Simulation summary

ZnCo2O4 in Fd-3m by B3LYP -> lattice parameter a 8.137 Å; vs observed: a = 8.047 Å (spinel)